Formula & Symmetry & System & Method & Remark & Result \\
\hline
alpha-silver gallium oxide & R-3m & uniaxial [0001] strain of +1.6%, laterally clamped & DFT-LDA & doubtful & hole eff. mass (directional harmonic avg.) 0.622 m_0 \\
orthorhombic CoPtMo & Cmmm & - & HISS+SOC & - & calculated band gap 0.0 eV \\
Al4SiS4 & Cc & - & HSE06 hybrid DFT & - & calculated band gap 0.0 eV \\
orthorhombic Ni2Co3IrTa2 & Cmmm & - & HSE06 hybrid DFT & - & lowest zone-center optical phonon frequency (negative if imaginary) 125.2 1/cm \\
t-zirconium oxide & - & +0.75% shear, axes [100] and [001] & TASK & - & electron effective mass m* 0.86 m_0 \\
tetragonal Nb2ScLuSi2 & P4mm & - & r2SCAN meta-GGA & - & average DOS within approximately ±0.4 eV of the Fermi level 0.725 states/eV per atom \\
Pb3S2Te & P-3m1 & P3m1 order with 17% unlike pairs & DFT (PBEsol) & - & energy relative to the P-3m1 ordering with 33% unlike pairs 0.940 meV atom⁻¹ \\
monoclinic GaNi2V & P2_1/m & - & BEEF-vdW & doubtful: it includes the strain energy of another functional's geometry & E_form -0.2 eV atom⁻¹ \\